β-CoAl, As dopant on a Co site (As_{Co}), 1 out of 16 by r²SCAN => density of states within about 0.4 eV of the Fermi energy 0.507 states/eV per atom
Y3PdAg2 [P4/mmm], Pt substituting for Pd, 1 in 4 by r2SCAN+rVV10 => density of states within about 0.4 eV of the Fermi energy 0.677 states/eV per atom
Ti6CoSb2 (titanium cobalt antimonide) [P-62m], neutral Sb vacancy (V_{Sb}), 27-atom simulation cell by MS1 => density of states within about 0.4 eV of the Fermi energy 1.116 states/eV per atom
Ta2PdS6 (tantalum palladium sulfide) [C2/m], Zr dopant on a Ta site (Zr_{Ta}), 1 out of 6 by r2SCAN+D3(BJ) => density of states within about 0.4 eV of the Fermi energy 0.206 states/eV per atom
CaLa2SnN [P2/m] by LDA => density of states within about 0.4 eV of the Fermi energy 0.500 states/eV per atom
Sr2Bi3 intermetallic [C2/m] by BLYP => density of states within about 0.4 eV of the Fermi energy 0.411 states/eV per atom
Cu8Ni4InSn3 intermetallic [I4mm] by SOGGA11 => density of states within about 0.4 eV of the Fermi energy 0.460 states/eV per atom
CeNiAs (cerium nickel arsenide) [P-6m2], Sb dopant on an As site (Sb_{As}), 1 out of 8 by r²SCAN (remark: doubtful: the cells may be in different spin or electronic states, so their differences needn't come from the stated change) => density of states within about 0.4 eV of the Fermi energy 0.833 states/eV per atom, DOS spin polarization near EF 66.92 %, net spin magnetic moment per cell 8.078 μB, largest on-site spin moment 0.884 μB
Hf3TiVN5 (hafnium titanium vanadium nitride) [R3m], neutral vanadium vacancy (Vac_{V}), 40-atom simulation cell by r2SCAN+D3(BJ) => density of states within about 0.4 eV of the Fermi energy 0.378 states/eV per atom
MgZr3N (magnesium zirconium nitride) [Cmcm], neutral Zr antisite on the Mg site (Zr_{Mg}), 30-atom simulation cell by GGA-PBEsol => density of states within about 0.4 eV of the Fermi energy 0.684 states/eV per atom
Ge2 S1 Se3 Y6 [P-1] by r²SCAN => density of states within about 0.4 eV of the Fermi energy 0.278 states/eV per atom
Pt2Cu3 [Pm] by HSE12s => density of states within about 0.4 eV of the Fermi energy 0.338 states/eV per atom
Nb2CuZn3 intermetallic [P6_3/mmc], neutral Cu vacancy (V_{Cu}), 36-atom simulation cell by r2SCAN+D3(BJ) => density of states within about 0.4 eV of the Fermi energy 0.810 states/eV per atom
Ta8Ag [I4/mmm], Cd substituting for Ag, 1 in 5 by HSE06 => density of states within about 0.4 eV of the Fermi energy 0.693 states/eV per atom
Y3ZrO (yttrium zirconium oxide) [Pm-3m] by LAK => density of states within about 0.4 eV of the Fermi energy 1.170 states/eV per atom
Nb2V3Rh intermetallic [P6_3/mmc], Mo dopant on a vanadium site (Mo_{V}), 5.56% Mo doping by HSE06 => density of states within about 0.4 eV of the Fermi energy 0.696 states/eV per atom
NiIn4 intermetallic [R-3m], Zn dopant on an In site (Zn_{In}) (12-fold site), 1 out of 28 by vdW-DF3-opt1 => density of states within about 0.4 eV of the Fermi energy 0.470 states/eV per atom
Mo1 Re1 S3 Se1 [Cm] by OFR2 (remark: doubtful: the average over energy may be far from the value at the Fermi level itself, and can even change the other way) => density of states within about 0.4 eV of the Fermi energy 0.438 states/eV per atom
Hf2ZrC3 (hafnium zirconium carbide) [P-1], Sc dopant on a Zr site (Sc_{Zr}), 1 out of 4 by GGA-PBEsol => density of states within about 0.4 eV of the Fermi energy 0.180 states/eV per atom
Ba4SrSn3O12 (barium strontium tin oxide) [Im-3m], neutral Sr antisite on the Ba site (Sr_{Ba}), 40-atom simulation cell by HSE06 => density of states within about 0.4 eV of the Fermi energy 0.639 states/eV per atom
MnRuFeAl intermetallic [R3m], neutral Mn vacancy (V_{Mn}), 32-atom simulation cell by HSE06 (remark: doubtful: the cells may be in different spin or electronic states, so their differences needn't come from the stated change) => density of states within about 0.4 eV of the Fermi energy 0.310 states/eV per atom, DOS spin polarization near EF -13.33 %, net spin magnetic moment per cell 8.315 μB, largest on-site spin moment 3.780 μB
CaPt5Sb (calcium platinum antimonide) [P-1], neutral Ca vacancy (V_{Ca}) (18-fold site), 42-atom simulation cell by GGA-PBEsol => density of states within about 0.4 eV of the Fermi energy 0.639 states/eV per atom
Ca2Cu3AlGe4 (calcium copper aluminum germanide) [P-4m2], neutral Ge antisite on the Cu site (Ge_{Cu}) (8-fold site), 30-atom simulation cell by r²SCAN => density of states within about 0.4 eV of the Fermi energy 0.222 states/eV per atom
Ir3PtAl4 intermetallic [P4/mmm], neutral Pt vacancy (V_{Pt}), 32-atom simulation cell by GGA-PBEsol => density of states within about 0.4 eV of the Fermi energy 0.223 states/eV per atom
Pd5SnGe (palladium tin germanide) [P4/mmm], neutral Sn antisite on the Pd site (Sn_{Pd}) (12-fold site), 28-atom simulation cell by HSE06 => density of states within about 0.4 eV of the Fermi energy 0.255 states/eV per atom
fluorite-type PtIn2, Ga dopant on an In site (Ga_{In}), 1 out of 16 by GGA-PBEsol => density of states within about 0.4 eV of the Fermi energy 0.415 states/eV per atom
La2Y2BiSb (lanthanum yttrium bismuth antimonide) [Imma] by HSE06 => density of states within about 0.4 eV of the Fermi energy 0.658 states/eV per atom, G_VRH 36.53 GPa, E_VRH 90.60 GPa, highest zone-center phonon frequency of the computed cell 183.9 cm⁻¹, excess enthalpy over a mechanical mixture of P4/nmm LaYBi and P4/nmm LaYSb 2.100 meV/atom, ν (Hill average) 0.240
W3Ge (tungsten germanide) [Pm-3n], neutral interstitial H atom (H_{i}), 32-atom simulation cell by HSE06 => density of states within about 0.4 eV of the Fermi energy 0.370 states/eV per atom
LaPtAs (lanthanum platinum arsenide) [P6_3/mmc] by SOGGA => density of states within about 0.4 eV of the Fermi energy 0.365 states/eV per atom
perovskite-type CeRh3B by v2-sregTM (remark: doubtful: the average over energy may be far from the value at the Fermi level itself, and can even change the other way) => density of states within about 0.4 eV of the Fermi energy 2.617 states/eV per atom
TiV5Sb2 (titanium vanadium antimonide) [P-4m2], neutral vanadium vacancy (Vac_{V}) (site 1 of 2), 32-atom simulation cell by r²SCAN => density of states within about 0.4 eV of the Fermi energy 0.955 states/eV per atom
Pt1 Se1 Te1 [P3m1], neutral Se vacancy (V_{Se}) (site 4 of 4), 36-atom simulation cell by HSE06 => density of states within about 0.4 eV of the Fermi energy 0.279 states/eV per atom